Calculated properties

transition-state theory on optB88-vdW//r²SCAN+rVV10 (no better than guessing on published processes) run on bare Cu(111) versus methylated amorphous SiO2 (a model of SiOCH), with 2.8 Si-CH3 and 1.4 OH per nm², initial uptake of bis(cyclopentadienyl)cobalt after the inhibitor acetylacetone (enol) (100 Pa; a full layer wherever it stays), p_precursor = 10 Pa (remark: r2SCAN+rVV10 missed its lab check on sticking probabilities; first steps on ideal surfaces, not a film's selectivity; one patch of a glass that a learned potential made; the slab may have a lower form; this approach missed its lab check on selectivity; uptake on Cu(111) is rough) finished: log10 of the ratio of the uptake rate on Cu(111) to that on SiOCH at 150 °C = 6.9, log10 of the ratio of the uptake rate on Cu(111) to that on SiOCH at 250 °C = 4.5, log10 of the ratio of the uptake rate on Cu(111) to that on SiOCH at 350 °C = 3.0